DFT results

Calculations on AgZn2AlSe4 [I-42m] with HSE06 yield a volume of 23.9 Å³/atom.
Calculations on V2CTe [P63/mmc] with PBEsol yield a volume of 13.4 Å³/atom.
With r2SCAN+rVV10, we obtain for barium iodate [Fdd2] a volume of 18.5 Å³/atom.
With r2SCAN+rVV10, we obtain for Ba4Pt [R-3m] a volume of 52.9 Å³/atom.
With r²SCAN, we obtain for ScReC2 [P63/mmc] a volume of 10.7 Å³/atom.
Calculations on rock-salt radium selenide [Fm-3m] with r²SCAN yield a volume of 40.1 Å³/atom.
Calculations on LaAuO2 [P2/c] with r²SCAN yield a volume of 18.3 Å³/atom.
Calculations on MgVO2 [P4mm] with r2SCAN+U yield a volume of 9.8 Å³/atom.
With r2SCAN+rVV10, we obtain for Li3YP2 [P-3m1] a volume of 16.0 Å³/atom.
With r2SCAN+rVV10, we obtain for PbThN2 [R-3m] a volume of 18.2 Å³/atom.
Calculations on NaCuAl2Te4 [Pmn21] with r2SCAN+rVV10 yield a volume of 30.2 Å³/atom.
Calculations on MgRhTe [F-43m] with r2SCAN+rVV10 yield a volume of 19.8 Å³/atom.